Within DFT-r2SCAN, a neutral vacancy on the Al sublattice in indium aluminum nitride InAlN₂ in Pna2₁ (Al-rich) is found to have a unrelaxed formation energy of 10.47 eV and a change of net moment of 3 μB.